Computed values

We ran r²SCAN on Sm$_{3}$Ga$_{4}$ [#71] and found that its formation energy is -0.77 eV per atom.
When a dilute Cl solute in HfNb5C6 [C2/m] is calculated with r²SCAN, the heat of solution of Cl on C's site is 1.49 eV, the heat of solution of Cl on C's site at saturation is 3.57 eV and the change of volume by one atom of Cl on C's site is 12.7 Å³.
We ran r²SCAN on Mn$_{15}$Ni$_{16}$Bi [#225] and found that its density is 8.01 g/cm³, its energy above competing phases is 56 meV/atom, its cohesive energy is 4.13 eV/atom and its states at Fermi level is 0.69 per eV per atom.
When ScHf$_{5}$ [#189] is calculated with BEEF-vdW, the density is 11.48 g/cm³, the energy above competing phases is -6 meV/atom and the states at Fermi level is 0.66 per eV per atom.
We ran r²SCAN+rVV10 on Bi$_{3}$AsTe$_{3}$(101) [#11] and found that its ionization potential is 4.86 eV.
We ran r²SCAN+rVV10 on Ba2SbH [P4/nmm] and found that its net magnetic moment is 0.00 μB per atom.
When rubidium tellurite [#147] is calculated with HSE06, the net magnetic moment is 0.00 μB per atom.
When SrCu$_{2}$O$_{4}$(110) [#88] is calculated with r²SCAN, the surface energy is 1.34 J/m².
When Mn$_{3}$Co$_{2}$ [#166] is calculated with r²SCAN, the volume is 12.3 Å³ per atom.
When Sc$_{2}$TiO$_{5}$ [#36] is calculated with HSE06, the formation energy is -3.55 eV per atom.
When ScPd$_{4}$Au$_{4}$(210) [#139] is calculated with r²SCAN, the surface energy is 1.41 J/m².
When LiHgAsO$_{4}$ [#62] is calculated with r²SCAN, the net magnetic moment is 0.00 μB per atom.
We ran r²SCAN on LiCa$_{7}$Sn$_{4}$Se$_{16}$ [#12] and found that its volume is 28.2 Å³ per atom.
When EuMg$_{2}$As$_{2}$ [#164] is calculated with r²SCAN (remark: the magnetic order is undecided), the largest atomic moment is 6.86 μB, the magnetisation is 0.67 T, the size of the spin polarisation at Fermi level is 100 % and the lead of parallel spins over the best other order is 0.0 meV per magnetic atom.
When La$_{3}$Fe$_{5}$O$_{12}$ garnet is calculated with r²SCAN+U, the shear modulus is 69 GPa and the Young's modulus is 179 GPa.
When Sc$_{2}$Hf$_{3}$N$_{4}$(10$\bar{1}$3) [#164] is calculated with r²SCAN, the surface energy is 1.59 J/m².
When TlGaF$_{6}$ [#148] is calculated with r²SCAN+rVV10, the hole mass in the lightest direction is 3.82 mₑ, the hole mass in the heaviest direction is 4.70 mₑ, the distance from the holes' edge to the other spin's is 0.00 eV and the holes' distance to the next band at their edge is 0.10 eV.
When Bi$_{6}$NpO$_{12}$ [#148] is calculated with HSE06, the calculated band gap is 3.17 eV.
We ran r²SCAN, against HSE06's band edges on Mg on In's site in In6MoO12 [R-3] and found that its defect's donor level, below the conduction-band bottom is 2.30 eV, its defect's acceptor level, above the valence-band top is 1.38 eV and its defect's deepest level, from the nearer band edge is 1.38 eV.
We ran r²SCAN on Cu$_{10}$Hg$_{3}$Zn$_{2}$Ge$_{5}$S$_{20}$(20$\bar{1}$) [#5] and found that its surface energy is 0.52 J/m².
We ran r²SCAN+U on Co$_{8}$GaO$_{4}$(PO$_{4}$)$_{3}$F$_{4}$ [#1] and found that its largest atomic moment is 2.91 μB, its magnetisation is 0.00 T and its lead of parallel spins over the best other order is -27 meV per magnetic atom.
When Sm$_{2}$W$_{2}$C$_{3}$ [#12] is calculated with r²SCAN (remark: 4f moments left out), the net magnetic moment is 0.00 μB per atom.
As measured, CaMoO4 (I41/a) has a formation enthalpy of -1541.4 kJ/mol (single crystal, 298 K). When powellite (calcium molybdate) is calculated with HSE06, the formation energy is -2.55 eV per atom.
When YIn$_{24}$Al$_{7}$N$_{32}$ [#1] is calculated with r²SCANh, the net magnetic moment is 0.00 μB per atom.
We ran r²SCAN+rVV10 on Cd$_{3}$Pt(H$_{2}$PO$_{3}$)$_{8}$·4H$_{2}$O [#1] (remark: the magnetic order is undecided) and found that its net magnetic moment is 0.03 μB per atom.
When MnFe$_{8}$ [#69] is calculated with r²SCAN, the net magnetic moment is 0.00 μB per atom.
We ran r²SCAN on CdSiAsP [#24] and found that its net magnetic moment is 0.00 μB per atom.
When the (110) surface of Sc2S [P4/nmm] is calculated with PBEsol, the surface energy is 0.89 J/m².
We ran r²SCAN+rVV10 on Mg$_{5}$Al$_{7}$O$_{16}$ [#10] (remark: 66% if the elements aren't told apart) and found that its share of the equilibrium shape on its main form of face is 39 %.
We ran LDA on CaHf(BO$_{3}$)$_{2}$(2$\bar{1}$$\bar{1}$6) [#148] and found that its surface energy is 1.00 J/m².
When magnesium hexafluorozirconate [#225] (gap: HSE06, wavelength: 589, thickness: 500) is calculated with r²SCAN with independent particles and HSE06's gap, at long wavelengths, the long-wave refractive index by independent particles is 1.40 and the long-wave birefringence by independent particles is 0.000.
We ran RPBE on the (112) surface of Y2Ni5Cu5 [Pmmm] (no spin) and found that its surface energy is 1.46 J/m².